Calculated properties

Task: estimate the one-shot HSE06 on r²SCAN+rVV10 orbitals and geometries result for a self-supporting (010)-cut sheet of orthorhombic HfO2 (polar space group Pmn2_1, No. 31) made up of 2 layers of cations (indexed on a 3.4 × 5.1 × 3.8 Å cell, bare) (remark: not checked against measurements; the k-mesh can miss a band edge).
Answer: depth of the bulk conduction band minimum below the mean vacuum level of the two faces 2.52 eV

Task: estimate the r²SCAN+rVV10 result for a freestanding ZrO2 membrane with (110) faces and 6 cation layers, derived from the tetragonal P42/nmc polymorph (indexed on a 3.6 × 3.6 × 5.2 Å cell, with 2 HCl taken up on each face per 26 Å² cell) (remark: not checked against measurements; it may have no barrier to the lower form; sensitive to the arrangement of H; only metastable; the k-mesh can miss a band edge).
Answer: depth of the bulk conduction band minimum below the mean vacuum level of the two faces 4.39 eV

Q: What does r²SCAN+rVV10 give for a free-standing (001) film of 4 cation layers cut from polar orthorhombic (Pca21) Hf0.5Zr0.5O2 (polar axis c, Hf and Zr in alternate planes, with 1 × (OH⁻ added on the positive face and H⁺ added on the negative face) per 26 Å² cell) (remark: not checked against measurements; sensitive to the arrangement of H; the k-mesh can miss a band edge)?
A: The depth of the bulk conduction band minimum below the vacuum level of the positive polar face is 2.37 eV and the E_vac − E_CBM(bulk) at the negative polar face is 2.31 eV.